Simulation summary

r2SCAN+U gives CoLi3O4 in Pmn21, orthorhombic an average volume per atom of 10.2 Å³ per atom.
HSEsol gives Ca2SiSe4 in Fddd, orthorhombic a calculated minimum direct band gap of 2.96 eV, a mass density of 3.69 g/cc and an energy above the lowest-energy combination of other phases of 55 meV atom⁻¹.
r2SCAN predicts that Cu2Si4O9 in C2, monoclinic has a net magnetization of 0.00 μB per atom.
PBE gives PtNiK2F6 in Fm-3m, cubic a net magnetization of 0.00 μB per atom.
r2SCAN+U predicts that MoNiCl6 in C2, monoclinic has a site magnetic moment (max.) of 1.66 μB, a spontaneous magnetization of 0.00 T and a magnetic energy difference ΔE = E_other − EFM (lowest-energy other order) of -15 meV per magnetic atom.
HSE06 predicts that α-molybdic oxide has a calculated Eg of 3.28 eV. In experiments on MoO3 (Pnma), the band gap is 2.9 eV (crystalline).
r2SCAN predicts that MoZnN2 in R3m, rhombohedral has a mass density of 7.48 g/cc, an energy above the lowest-energy combination of other phases of 10 meV atom⁻¹ and a cohesive energy per atom of 4.60 eV/atom.
r2SCAN gives Fe2Ce5B6 in R-3m, rhombohedral an average volume per atom of 15.6 Å³ per atom.
r2SCAN+U predicts that Ba3Mn4O9 in P-6m2 has an average volume per atom of 13.4 Å³ per atom.
PBE gives InPd9 in P4/m, tetragonal an average volume per atom of 15.7 Å³ per atom.
r2SCAN+U gives Fe5Ba4O11 in P1, triclinic a formation energy per atom of -2.19 eV/atom.
r2SCAN+rVV10 gives magnesium dibromide in P-3m1, trigonal an average volume per atom of 26.5 Å³ per atom.